## SrW₄O₁₂ [Im3̄m], neutral V_O, 34-atom cell
DFT-PBEsol results
remark: doubtful
density of states within about 0.4 eV of the Fermi energy: 0.225 states/eV per atom

## (1 0 1)-oriented Ba₄SnF₁₀ surface [I4/m], 10.3 Å film
hybrid DFT (HSE06) results
E_vac − E_VBM: 5.75 eV

## NbV₃As₄Te₄ [C2]
hybrid DFT (HSE06) results
magnetic moment per atom: 0.32 Bohr magnetons per atom

## D019 Ti3Sn [P63/mmc], As substituting for Sn, 1 in 6
r2SCAN+SOC results
density of states within about 0.4 eV of the Fermi energy: 1.095 states/eV per atom

## (1 0 0)-oriented Ti₆CN₂O₃ surface [C2/m], 19.1 Å film
r2SCAN+D3(BJ)-ATM results
electron work function: 2.17 eV

## Hf₃TiW₄As₈ [Cm]
DFT (r2SCAN) results
density of states within about 0.4 eV of the Fermi energy: 0.373 states/eV per atom
mixing energy relative to TiWAs₂ and HfWAs₂ in the Pmc21 structure: 5.207 meV per atom

## (1 1 0)-oriented HfTa₃WC₅ surface [I4mm], 8.9 Å film
hybrid DFT (HSE06) results
remark: doubtful: it includes the strain energy of another functional's geometry
surface energy per unit area: 1.51 J m-2

## Mo2S2SeTe, sheet
rev-vdW-DF2 results
remark: doubtful
E_vac − E_CBM: 3.91 eV